{"compound": "freestanding (001)-oriented tetragonal HfO2 (P42/nmc) thin film with a thickness of 6 cation layers", "system": "-3% biaxially strained bare slab, indexed to a 3.6 × 3.6 × 5.2 Å cell", "method": "r²SCAN+rVV10", "remark": "not checked against measurements; the k-mesh can miss a band edge", "average ionization potential of the two surfaces [eV]": 8.08, "mean of the top- and bottom-surface EAs [eV]": 3.59, "calculated E_g (counting any surface states) [eV]": 4.50}
{"compound": "freestanding (001)-oriented tetragonal ZrO2 (P42/nmc) thin film with a thickness of 6 cation layers", "system": "(a, b, c) = (3.6, 3.6, 5.2) Å for indexing, bare slab in a (1 × 2) simulation cell", "method": "HSE06 on r²SCAN+rVV10 geometries", "remark": "not checked against measurements; the k-mesh can miss a band edge", "average ionization potential of the two surfaces [eV]": 8.33, "mean of the top- and bottom-surface EAs [eV]": 3.32, "calculated E_g (counting any surface states) [eV]": 5.01}